First-principles data

compound & space group & system & method & remark & result \\
\hline
hydroxylated (-111) surface of monoclinic HfO2 with 2.3 terminal OH/nm², 2.3 bridging OH/nm² and 2.3 H2O/nm² & - & band of the free O-H stretch of hydrogen-bonded OH2 bonded to Hf (3 modes per cell), slab model with a cell area of 1.3 nm² & rev-vdW-DF2 & such values missed their lab check in r2SCAN+rVV10 & harmonic wavenumber (intensity-weighted mean) 3590 cm-1 \\
fluorinated wurtzite ZnO(10-10), with 11.9 F per nm² & - & band of the Zn-F stretch of F bonded to two Zn (mixed with the antisymmetric Zn-F stretch of F bonded to two Zn; antisymmetric Zn-F stretch of F bonded to three Zn; one mode per cell), slab model with a cell area of 1.3 nm² & rev-vdW-DF2 & such values missed their lab check in r2SCAN+rVV10 & harmonic wavenumber 381 cm-1 \\
hydroxyl-covered (0001) face of alpha-Al2O3 with 15.3 bridged OH groups/nm² & - & band of the bend of OH bonded to two Al (the highest in wavenumber of 4 such; 6 modes per cell) at the reacting site before the step O-H* + O-MoF5* → (O)2MoF4* + HF (earlier: MoF6 binds at O-H and loses F as HF), slab model with a cell area of 1.4 nm² & DFT-PBEsol & such values missed their lab check in r2SCAN+rVV10 & harmonic wavenumber (intensity-weighted mean) 926 cm-1 \\
diamond cubic Si & Fd-3m & interstitial Li next to interstitial O, charge +1, Cs symmetry, local vibrational mode: the highest of 4 & HSE06 at r²SCAN's lattice & - & harmonic wavenumber (64-site cell, one k-point) 1056 cm-1 \\
wurtzite AlN & P63mc & Hf on Al's site next to interstitial N, charge -2, Cs symmetry, local vibrational mode: the 3rd highest of 3, mostly of atoms other than the defect's N & HSE06 at r²SCAN's lattice & - & harmonic wavenumber (72-site cell, one k-point) 1025 cm-1 \\
dried amorphous SiO2, with strained, exposed Si and 1.4 free OH per nm² & - & band of the rock of CH3 bonded to Si (the highest in wavenumber of 3 such; 3 modes per cell) at the reacting site after the step O-H* + SiMe3(NMe2) → O-SiMe3* + HNMe2, 1.5 nm² cell & r²SCAN+rVV10 & such values missed their lab check in r2SCAN+rVV10; one small patch, and a learned potential made the glass; the product may have lower forms & harmonic wavenumber (intensity-weighted mean) 872 cm-1; harmonic wavenumber with D in place of H 760 cm-1 \\
gaseous SFCl⁻ & - & doublet, anion of: chlorofluorosulfur & ωB97X-D3(BJ) & - & harmonic wavenumber (mode 1 of 3 in ascending order) 100 cm-1; harmonic wavenumber (mode 2 of 3 in ascending order) 224 cm-1; harmonic wavenumber (mode 3 of 3 in ascending order) 528 cm-1 \\
(0001) surface of β-Si3N4 bearing 6.0 NH2 and 6.0 NH per square nanometer & - & band of the twist of NH2 bonded to Mo and Si (mixed with the wag of NH2 bonded to Mo and Si; one mode per cell) at the reacting site after the step Mo(CO)6 → Mo(CO)5* + CO, slab model with a cell area of 1.5 nm² & DFT-PBEsol & such values missed their lab check in r2SCAN+rVV10; the product may have lower forms & harmonic wavenumber 1089 cm-1 \\
zinc blende Si0.5Ge0.5 & - & H interstitial defect neighboring a Si vacancy (H_i–V_Si), an ordered alloy, charge 0, Cs symmetry, local vibrational mode: the 2nd highest of 3, a bend or wag of H across its bond to Ge & DFT (r2SCAN) & a nearby empty level may soften the modes too much & harmonic wavenumber 573 cm-1; harmonic wavenumber (64-site cell, one k-point) 583 cm-1 \\
gaseous ReO2Cl & - & name: chlorodioxorhenium & ωB97X-D3(BJ) & - & harmonic wavenumber (mode 1 of 6 in ascending order) 113 cm-1; harmonic wavenumber (mode 2 of 6 in ascending order) 165 cm-1; harmonic wavenumber (mode 3 of 6 in ascending order) 320 cm-1; harmonic wavenumber (mode 4 of 6 in ascending order) 461 cm-1; harmonic wavenumber (mode 5 of 6 in ascending order) 1046 cm-1; harmonic wavenumber (mode 6 of 6 in ascending order) 1116 cm-1 \\
gaseous VS2⁻ & - & triplet, anion of: vanadium disulfide & ωB97X-D3(BJ) & - & harmonic wavenumber (mode 1 of 3 in ascending order) 102 cm-1; harmonic wavenumber (mode 2 of 3 in ascending order) 477 cm-1; harmonic wavenumber (mode 3 of 3 in ascending order) 584 cm-1 \\
4H-silicon carbide & - & O interstitial defect neighboring a Mg dopant on a Si site (O_i–Mg_Si), 4H polytype, charge -2, C1 symmetry, local vibrational mode: the highest of 2 found about its light atoms, mainly a stretch of C-O & PBEsol at r²SCAN's lattice & - & harmonic wavenumber 1221 cm-1 \\
sinoite (disilicon dinitride oxide) & - & H interstitial defect neighboring an O vacancy (H_i–V_O), charge -1, C1 symmetry, local vibrational mode: the highest of 2, mainly a stretch of Si-H & DFT (r2SCAN) & - & harmonic wavenumber 1863 cm-1; harmonic wavenumber (D in place of the defect's H) 1336 cm-1; harmonic wavenumber (³⁰Si in place of ²⁸Si at a Si 1.55 Å from the defect's H) 1861 cm-1 \\
monoclinic gallium oxide & - & H interstitial defect neighboring a Li dopant on a Ga site (H_i–Li_Ga), charge +1, at a 4-fold site of Ga, Cs symmetry, local vibrational mode: the highest of 2 found about its light atoms, mainly a stretch of O-H & PBEsol at r²SCAN's lattice & further local modes may be missing & harmonic wavenumber 3490 cm-1 \\
calcium fluoride & No. 225 & F vacancy neighboring an O dopant on a F site (V_F–O_F), charge 0, C2v symmetry, local vibrational mode: the 2nd highest of 3 & PBEsol at r²SCAN's lattice & may lie within the host's longitudinal optical band & harmonic wavenumber 443 cm-1 \\
gaseous SnCl3⁺ & - & singlet, cation of: tin trichloride & ωB97X-D3(BJ) & - & harmonic wavenumber (mode 1 of 6 in ascending order) 106 cm-1; harmonic wavenumber (mode 2 of 6 in ascending order) 106 cm-1; harmonic wavenumber (mode 3 of 6 in ascending order) 112 cm-1; harmonic wavenumber (mode 4 of 6 in ascending order) 412 cm-1; harmonic wavenumber (mode 5 of 6 in ascending order) 481 cm-1; harmonic wavenumber (mode 6 of 6 in ascending order) 481 cm-1 \\
Ru(0001) with no preadsorbed species & - & band of the Ru-Mo stretch of Mo bonded to five F and three Ru (mixed with the skeletal bend at Mo bonded to five F and three Ru; motion of the slab's own bonds; one mode per cell) at the reacting site after the step MoF6 → MoF5* + F*, slab model with a cell area of 1.0 nm² & DFT-PBEsol & such values missed their lab check in r2SCAN+rVV10; the product may have lower forms & harmonic wavenumber 331 cm-1 \\
Co(0001) with no preadsorbed species & - & band of the rock of CH2 bonded to C and S (mixed with the rock of CH3 bonded to C; one mode per cell) at the reacting site after the step EtSH → SEt* + H* (EtSH dissociates at a bond to H), slab model with a cell area of 0.8 nm² & DFT-PBEsol & such values missed their lab check in r2SCAN+rVV10; the product may have lower forms & harmonic wavenumber 727 cm-1 \\
gaseous InClI2⁺ & - & doublet, cation of: chlorodiiodoindium & ωB97X-D3(BJ) & - & harmonic wavenumber (mode 1 of 6 in ascending order) 57 cm-1; harmonic wavenumber (mode 2 of 6 in ascending order) 73 cm-1; harmonic wavenumber (mode 3 of 6 in ascending order) 94 cm-1; harmonic wavenumber (mode 4 of 6 in ascending order) 167 cm-1; harmonic wavenumber (mode 5 of 6 in ascending order) 218 cm-1; harmonic wavenumber (mode 6 of 6 in ascending order) 450 cm-1 \\
bixbyite indium oxide & - & H interstitial defect neighboring a Ga dopant on an In site (H_i–Ga_In), charge +1, C1 symmetry, local vibrational mode: the highest of 4, mainly a stretch of O-H & RPBE at r²SCAN's lattice & rough, as the stretch pulls hard on its neighbours & harmonic wavenumber 3267 cm-1 \\
ordered Hf0.5Zr0.5O2 & No. 7 & H interstitial defect (H_i), polar orthorhombic phase, Hf and Zr in alternate (001) planes, charge +1, C1 symmetry, local vibrational mode: the 3rd highest of 3, a bend or wag of H across its bond to O & RPBE at r²SCAN's lattice & may lie within the host's longitudinal optical band & harmonic wavenumber 811 cm-1 \\
clean Si0.25Ge0.75(001)-2×1 & - & band of the antisymmetric Si-H stretch of SiH3 bonded to Si (one mode per cell) at the reacting site after the step Si2H6(g) → Si2H5* + H* (at the two atoms of one dimer (bare Si and bare Si)), slab model with a cell area of 2.5 nm² & DFT-PBEsol & the product may have lower forms & harmonic wavenumber 2148 cm-1 \\
carbon & No. 227 & H interstitial defect neighboring As at a substitutional site (H_i–As_C), charge 0, C3v symmetry, local vibrational mode: the highest of 2, mainly a stretch of As-H & RPBE at r²SCAN's lattice & - & harmonic wavenumber 2726 cm-1 \\
clean Si0.75Ge0.25(001)-2×1 & - & band of the Si-H stretch of SiH bonded to Ge and two Si (one mode per cell) at the reacting site after the step SiH2Cl2(g) → SiHCl2* + H* (at the two atoms of one dimer (bare Si and bare Si)), 2.4 nm² cell & rev-vdW-DF2 & the product may have lower forms & harmonic wavenumber 2082 cm-1 \\
gaseous GeOCl⁺ & - & singlet, cation of: chlorooxogermanium & ωB97X-D3(BJ) & - & harmonic wavenumber (mode 1 of 4 in ascending order) 159 cm-1; harmonic wavenumber (mode 2 of 4 in ascending order) 160 cm-1; harmonic wavenumber (mode 3 of 4 in ascending order) 528 cm-1; harmonic wavenumber (mode 4 of 4 in ascending order) 1086 cm-1 \\
monoclinic zirconia & - & native O interstitial neighboring a native O interstitial (O_i–O_i), charge +2, C1 symmetry, local vibrational mode: the 2nd highest of 2 & DFT (r2SCAN) & its lab check passed, but had no case like this; may lie within the host's longitudinal optical band & harmonic wavenumber 842 cm-1; harmonic wavenumber (¹⁸O in place of ¹⁶O at both of the defect's O) 819 cm-1; harmonic wavenumber (¹⁸O in place of ¹⁶O at an O 1.45 Å from the defect's O) 826 cm-1 \\
gaseous MgBr(OH)⁺ & - & doublet, cation of: bromo(hydroxo)magnesium & ωB97X-D3(BJ) & - & harmonic wavenumber (mode 1 of 6 in ascending order) 186 cm-1; harmonic wavenumber (mode 2 of 6 in ascending order) 232 cm-1; harmonic wavenumber (mode 3 of 6 in ascending order) 341 cm-1; harmonic wavenumber (mode 4 of 6 in ascending order) 481 cm-1; harmonic wavenumber (mode 5 of 6 in ascending order) 689 cm-1; harmonic wavenumber (mode 6 of 6 in ascending order) 3898 cm-1 \\
gallium nitride & - & F interstitial defect neighboring a Ga vacancy (F_i–V_Ga), charge -2, Cs symmetry, local vibrational mode: the only one, mainly a stretch of N-F & DFT (r2SCAN) & - & harmonic wavenumber 871 cm-1; harmonic wavenumber (¹⁵N in place of ¹⁴N at an N 1.46 Å from the defect's F) 856 cm-1 \\
gaseous SO2Br⁺ & - & singlet, rearranged, cation of: bromodioxosulfur & ωB97X-D3(BJ) & - & harmonic wavenumber (mode 1 of 6 in ascending order) 143 cm-1; harmonic wavenumber (mode 2 of 6 in ascending order) 254 cm-1; harmonic wavenumber (mode 3 of 6 in ascending order) 463 cm-1; harmonic wavenumber (mode 4 of 6 in ascending order) 614 cm-1; harmonic wavenumber (mode 5 of 6 in ascending order) 1028 cm-1; harmonic wavenumber (mode 6 of 6 in ascending order) 1434 cm-1 \\
diamond-cubic Ge & Fd-3m & In on Ge's site next to interstitial H, at the measured lattice, charge 0, Cs symmetry, local vibrational mode: the 2nd highest of 3 & DFT (r2SCAN) & the cell may be too small & harmonic wavenumber 690 cm-1; harmonic wavenumber (64-site cell, one k-point) 698 cm-1; harmonic wavenumber (D in place of the defect's H) 502 cm-1 \\